W (bcc) Sigma 19 (116)/[1-10] symmetric tilt boundary by PBEsol (remark: not checked against measurements) => interfacial work of separation 5.76 J m-2
amorphous Ga-Zn-O with Ga:Zn = 1:1, Zn atom (bonded to 4 O; 3.76 Å from the defect) at interstitial H (charge +1; as a hydroxyl; nearest metals Zn at 2.3 Å, Zn at 2.4 Å, Zn at 2.5 Å, Zn at 2.8 Å and Zn at 3.2 Å) by HSE06 on r2SCAN geometries (remark: such values missed their lab check; a learned potential made the glass; the sign means little, as η is near 1) => ⁶⁷Zn NMR quadrupolar coupling parameter C_Q -13.3 MHz
InGaZnO4 [P2/m], Si on Ga's site next to Si on Ga's site, Ga and Zn ordered in rows, charge +2, Ci but nearly C2h symmetry, local vibrational mode: the 3rd highest of 8 by RPBE at r2SCAN's lattice (remark: its lab check passed, but had no case like this) => mode frequency (harmonic) 851 1/cm
HfZrO4 [Pc], F on O's site next to a vacancy of O, an ordered alloy, in its lowest form at each charge by DD-r2SCAN (remark: not checked against measurements) => lowest eigenvalue of the elastic dipole tensor in charge state -3, with the Fermi level at the VBM (positive for lattice expansion) -4.3 eV, median eigenvalue of P_ij for q = -3 and E_F = E_v (positive = lattice expansion) 15.3 eV, P_max(q = -3, E_F = E_VBM), largest eigenvalue of the elastic dipole tensor (positive = expansion) 22.1 eV
amorphous In-Ga oxide (In:Ga = 1:2), In atom (bonded to 5 O at 2.07 to 2.18 Å), defect-free, quenched sample 1 by r2SCAN (remark: such values missed their lab check, which had only other elements; a learned potential made the glass) => ¹¹⁵In NMR quadrupolar coupling parameter C_Q -244 MHz, electric field gradient asymmetry parameter 0.79
substitutional H on an O site in amorphous indium gallium oxide (In/Ga = 1/1), charge -1, with H bonded to In at 1.78 Å, and 2.85 Å from the nearest O by r2SCAN (remark: a learned potential made the glass; this method's wavenumbers just missed their lab check) => largest harmonic wavenumber of the hydrogen vibrations 1534 1/cm, net atomic charge of H from Bader analysis -0.44 e
Ir(111) + 3.9 H/nm² (adsorbed on the bare surface), removal of one surface atom as IrH(g), 0.76 nm² cell by rev-vdW-DF2//r2SCAN+rVV10 (remark: not checked against measurements; an upper bound) => energy cost of removal at the easiest site found, with any ligands abstracted from the surface 8.69 eV
neutral Mg atom interacting with a neutral Rh atom in vacuum, lowest electronic state found, the interaction energy over the bare nuclei's repulsion by scalar-relativistic r2SCAN (remark: not checked against measurements) => screening function at an interatomic distance of 0.5 Å 0.0670, screening function at an interatomic distance of 0.6 Å 0.0454, screening function at an interatomic distance of 0.7 Å 0.0319, screening function at an interatomic distance of 0.8 Å 0.0229, screening function at an interatomic distance of 0.9 Å 0.0164, screening function at an interatomic distance of 1 Å 0.0115